Calculated properties

## loss of one H atom from adsorbed SiHI2 to the surface, forming SiI2* and H*, on Si-terminated Mo5Si3(110)
rev-vdW-DF2 results
Si-H distance in the transition state (breaking bond): 2.77 Å
magnitude of the transition state's imaginary frequency (rigid slab): 629 cm-1
net Bader charge on the adsorbate in the transition state: -0.82 e
zero-point correction to the forward barrier: -0.06 eV

## SiH3N(CH3)2 adsorbed on Ru/Si-terminated CsCl-type RuSi(110) precovered with 4.1 N(CH3)2 per nm², 0.97 nm² cell
optB88-vdW//rev-vdW-DF2 results
remark: the same calculation in rev-vdW-DF2 missed its lab check on clean surfaces; the surface itself rearranges; the layer rearranges into a higher form than its reference, and a lower one may exist; a pose with a barely broken bond is lower; an adsorbed state may be short-lived
adsorption energy (negative if bound): -0.90 eV

## zirconium at the (11-21)[1-100] symmetric tilt grain boundary in hcp ruthenium, most stable site, one solute atom per 0.84 nm²
DFT (r2SCAN) results
shortest Zr-Ru distance from the solute: 2.61 Å
Bader charge of the Zr solute: 1.57 e
Hirshfeld magnetic moment of the Zr solute: 0.00 μB
Voronoi volume of the Zr solute: 14.8 Å³

## monoclinic HfO2, defect pair of a sulfur dopant on an oxygen site and a zirconium dopant on a hafnium site, charge +1, spin 1/2, on the O site with 3 Hf at a mean 2.08 Å, about C1 symmetry, nucleus: O with 3 Hf at 2.08 to 2.14 Å, 2.58 Å from the atom with the most spin
hybrid DFT (HSE06) results
remark: this charge is never the stable one
isotropic ¹⁷O hyperfine coupling a: -5.92 MHz
axial ¹⁷O hyperfine coupling b (A∥ = a + 2b): -4.50 MHz
quadrupole coupling eQVzz/h of ¹⁷O: -1.38 MHz
field-gradient asymmetry η: 0.88
net spin on the atom (in its Voronoi cell): 0.026 electrons
net s spin on the atom (in its PAW sphere): 0.001 electrons

## gaseous BH2(OiPr), name: isopropoxyborane
G0W0@ωB97X-D3(BJ)//ωB97X-D3(BJ) results
remark: not checked against measurements
binding energy of occupied level 12 (counted from the highest, with levels of like energy grouped): 20.2 eV
binding energy of occupied level 13 (counted from the highest, with levels of like energy grouped): 22.8 eV
binding energy of occupied level 14 (counted from the highest, with levels of like energy grouped): 25.2 eV
binding energy of occupied level 15 (counted from the highest, with levels of like energy grouped): 31.9 eV

## Pd2Si (space group P-62m), bismuth diffusing by the vacancy mechanism, on Pd's site, paired with a vacancy of Pd
PBEsol on r2SCAN geometries results
remark: not checked against measurements; activation energies built on it missed their lab check
migration barrier (within the (001) plane): 1.44 eV
upper bound on the migration barrier (in all three dimensions): 2.51 eV
top of the highest hop in which the guest moves (above the lowest guest-vacancy pair): 1.26 eV

## bare InAs(110), surface As atom (bonded to H and 3 In; 0.4 Å below the adsorbate-free surface's top heavy atom) beside the adsorbed product of the step MeOH → OMe* + H* (MeOH dissociates at a bond to H), coverage 0.64 per nm²
r2SCAN on r2SCAN+rVV10 geometries results
remark: the product may have lower forms
Bader charge of As (ground state): -0.35 e
Bader charge of As (with the core hole, counting its charge): -0.40 e

## Si(100)-(2×1), with one NH2 and one H on each dimer, and every NH2 on the same side of the row, N atom (bonded to 2 C and Zr; accepting an H bond from N; one of 4 alike) of intact adsorbed Zr(NMe2)4, coverage 0.85 per nm²
PBEsol ΔSCF on r2SCAN+rVV10 geometries results
remark: not checked against measurements
core-level N 1s binding-energy shift (relative to N bonded to 2 C and Zr in gaseous Zr(NMe2)4): -1.30 eV

## SiF3I/CoSi2(110) with mixed Co/Si termination
r2SCAN+rVV10//rev-vdW-DF2 results
remark: the same calculation in rev-vdW-DF2 missed its lab check
adsorption energy (negative if bound): -0.57 eV
formation energy (against HF(g), SiH4(g), HI(g) and H2(g)): -5.30 eV

## non-crystalline Ga-Zn oxide of metal composition Ga:Zn = 2:1, Ga atom (bonded to 4 O at 1.83 to 1.88 Å), defect-free, quenched sample 4
LAK on r2SCAN geometries results
remark: such values missed their lab check; a learned potential made the glass
quadrupole coupling C_Q of ⁷¹Ga: 6.1 MHz

## 4H-SiC, defect pair of antisite silicon on the carbon sublattice and a vacancy on the carbon sublattice, on the hexagonal site of C and the quasi-cubic site of C, net spin 1 μB at charge +1 and 0 μB at charge 0, in a metastable form at charge +1
r2SCAN + one-dimensional multiphonon theory with HSE06 coupling results
remark: such values missed their lab check badly, and real capture can be far faster
direct multiphonon capture cross-section at 300 K (hole capture at charge 0): 1.1e-15 cm²

## pristine (001) facet of C54-type TiSi2, surface Si atom (bonded to 2 Si and 4 Ti, and to C of the adsorbate; 0.1 Å below the adsorbate-free surface's top heavy atom) beside intact adsorbed CH2, coverage 0.64 per nm²
r2SCAN ΔSCF on r2SCAN+rVV10 geometries results
remark: its lab check passed, but had no case like this; the thin slab distorts; the surface is metastable, as it has a lower form
core-level Si 2p3/2 binding energy (from the Fermi level, calibrated to one measured line): 99.43 eV
core-level Si 2p3/2 binding-energy shift (relative to the substrate's own line): 0.45 eV
initial-state part of the Si 2p3/2 shift (relative to the substrate's own line): 0.44 eV
final-state (screening) part of the Si 2p3/2 shift (relative to the substrate's own line): 0.01 eV